r²SCAN gives monoclinic barium hexahydroxocuprate(II) (P2_1/c) a m_e* (DOS) of 15 mₑ, an effective density of states in the conduction band at 300 K of 1.5e+21 cm⁻³, a gap to the next-higher conduction band in the same spin channel of 1.93 eV, a hole effective mass m_h* of 27 mₑ, a hole density-of-states effective mass of 16 mₑ and a VB effective density of states at 300 K of 1.6e+21 cm⁻³.

r2SCAN+rVV10 gives Rb2As2Se3S (P1) a m_e* (DOS) of 2.1 mₑ, an effective density of states in the conduction band at 300 K of 7.5e+19 cm⁻³, an energy offset of the second conduction band from the first of 0.44 eV, a hole effective mass m_h* of 2.9 mₑ, a hole density-of-states effective mass of 6.0 mₑ and a VB effective density of states at 300 K of 3.7e+20 cm⁻³.

r²SCAN predicts that monoclinic KLiN2H4S2O6 (P2_1) has a m_e* (DOS) of 0.58 mₑ, an effective density of states in the conduction band at 300 K of 1.1e+19 cm⁻³, an energy offset of the second conduction band from the first of 1.63 eV, a hole effective mass m_h* of 16 mₑ, a hole density-of-states effective mass of 9.8 mₑ and a VB effective density of states at 300 K of 7.7e+20 cm⁻³.

r²SCAN gives trigonal RuIrF6 (P312) a m_e* (DOS) of 27 mₑ, an effective density of states in the conduction band at 300 K of 3.6e+21 cm⁻³, a gap to the next-higher conduction band in the same spin channel of 0.66 eV, a hole effective mass m_h* of 6.9 mₑ, a hole density-of-states effective mass of 9.4 mₑ and a VB effective density of states at 300 K of 7.2e+20 cm⁻³.

r2SCAN+rVV10 gives trigonal Ta3SeI4Br3 (P3m1) a m_e* (DOS) of 6.3 mₑ, an effective density of states in the conduction band at 300 K of 4e+20 cm⁻³, an energy offset of the second conduction band from the first of 0.96 eV, a hole effective mass m_h* of 6.8 mₑ, a hole density-of-states effective mass of 14 mₑ and a VB effective density of states at 300 K of 1.3e+21 cm⁻³.

r²SCAN predicts that monoclinic GaV3O9 (C2/c) has a m_e* (DOS) of 5.3 mₑ, an effective density of states in the conduction band at 300 K of 3.1e+20 cm⁻³, an energy offset of the second conduction band from the first of 0.06 eV, a hole effective mass m_h* of 7.3 mₑ, a hole density-of-states effective mass of 8.0 mₑ and a VB effective density of states at 300 K of 5.7e+20 cm⁻³.

r2SCAN+rVV10 predicts that triclinic NaBrCl3 (P1) has a m_e* (DOS) of 7.7 mₑ, an effective density of states in the conduction band at 300 K of 5.4e+20 cm⁻³, an energy offset of the second conduction band from the first of 0.15 eV, a hole effective mass m_h* of 2.6 mₑ, a hole density-of-states effective mass of 7.2 mₑ and a VB effective density of states at 300 K of 4.9e+20 cm⁻³.

r2SCAN+rVV10 predicts that orthorhombic Cs2Ag2ZrTe4 (C222) has a m_e* (DOS) of 0.62 mₑ, an effective density of states in the conduction band at 300 K of 1.2e+19 cm⁻³, an energy offset of the second conduction band from the first of 0.52 eV, a hole effective mass m_h* of 0.82 mₑ, a hole density-of-states effective mass of 0.86 mₑ and a VB effective density of states at 300 K of 2e+19 cm⁻³.

r2SCAN+rVV10 gives Fr2PdTe2 (Immm) a m_e* (DOS) of 1.9 mₑ, an effective density of states in the conduction band at 300 K of 6.8e+19 cm⁻³, an energy offset of the second conduction band from the first of 1.98 eV, a hole effective mass m_h* of 0.87 mₑ, a hole density-of-states effective mass of 1.4 mₑ and a VB effective density of states at 300 K of 4.2e+19 cm⁻³.

r²SCAN predicts that hexagonal RbAlSiO4 (P6_3) has a m_e* (DOS) of 0.47 mₑ, an effective density of states in the conduction band at 300 K of 8.2e+18 cm⁻³, an energy offset of the second conduction band from the first of 1.93 eV, a hole effective mass m_h* of 3.4 mₑ, a hole density-of-states effective mass of 6.0 mₑ and a VB effective density of states at 300 K of 3.6e+20 cm⁻³.

r²SCAN gives hexagonal PmZn3P3 (P6_3/mmc) a m_e* (DOS) of 1.2 mₑ, an effective density of states in the conduction band at 300 K of 3.4e+19 cm⁻³, an energy offset of the second conduction band from the first of 0.00 eV, a hole effective mass m_h* of 0.43 mₑ, a hole density-of-states effective mass of 0.71 mₑ and a VB effective density of states at 300 K of 1.5e+19 cm⁻³.

r²SCAN gives rhombohedral Ac6TeO12 (R-3) a m_e* (DOS) of 0.57 mₑ, an effective density of states in the conduction band at 300 K of 1.1e+19 cm⁻³, an energy offset of the second conduction band from the first of 1.38 eV, a hole effective mass m_h* of 6.2 mₑ, a hole density-of-states effective mass of 16 mₑ and a VB effective density of states at 300 K of 1.6e+21 cm⁻³.

r2SCAN+rVV10 gives monoclinic Ba6Bi3P (P2_1/c) a m_e* (DOS) of 0.20 mₑ, an effective density of states in the conduction band at 300 K of 2.2e+18 cm⁻³, an energy offset of the second conduction band from the first of 0.62 eV, a hole effective mass m_h* of 2.9 mₑ, a hole density-of-states effective mass of 5.4 mₑ and a VB effective density of states at 300 K of 3.1e+20 cm⁻³.

r2SCAN+rVV10 gives monoclinic Cs2GeSe3 (C2/m) a m_e* (DOS) of 1.8 mₑ, an effective density of states in the conduction band at 300 K of 6.2e+19 cm⁻³, an energy offset of the second conduction band from the first of 0.42 eV, a hole effective mass m_h* of 2.1 mₑ, a hole density-of-states effective mass of 2.2 mₑ and a VB effective density of states at 300 K of 8e+19 cm⁻³.

r²SCAN predicts that ZnAl2O4 spinel (Fd-3m) has a m_e* (DOS) of 0.37 mₑ, an effective density of states in the conduction band at 300 K of 5.7e+18 cm⁻³, an energy offset of the second conduction band from the first of 3.29 eV, a hole effective mass m_h* of 1.8 mₑ, a hole density-of-states effective mass of 7.9 mₑ and a VB effective density of states at 300 K of 5.5e+20 cm⁻³.

r2SCAN+rVV10 gives monoclinic Bi2InSe4Cl (C2/m) a m_e* (DOS) of 0.40 mₑ, an effective density of states in the conduction band at 300 K of 6.2e+18 cm⁻³, an energy offset of the second conduction band from the first of 0.77 eV, a hole effective mass m_h* of 0.54 mₑ, a hole density-of-states effective mass of 2.5 mₑ and a VB effective density of states at 300 K of 9.8e+19 cm⁻³.